Simulation summary

| formula | space group | case | functional | remark | result |
|---|---|---|---|---|---|
| Ag₁₂Ga₃Sn | No. 123 | Si dopant on a Ga site (site 2 of 2), on 1 of 6 sublattice sites | DFT-PBEsol | doubtful: the k-mesh, or the interpolation on it, may be too coarse | electronic density of states near the Fermi level (within about 0.4 eV) 0.336 states/eV per atom |
| Co2Ga2Sn | P-3m1 | (0001) surface, 14.6 Å film | DFT (r2SCAN) | - | surface energy 1.6 J/m2 |
| Ru₃PtNi₃Ge₄ | No. 156 | neutral Ru-on-Ge antisite (8-fold site), simulation box of 33 atoms | DFT-PBEsol | - | electronic density of states near the Fermi level (within about 0.4 eV) 0.780 states/eV per atom |
| TiPtTe₄ | No. 164 | Sb dopant on a Te site (next to 3 Ti), on 1 of 16 sublattice sites | HSE06+D3(BJ) | doubtful | electronic density of states near the Fermi level (within about 0.4 eV) 0.233 states/eV per atom |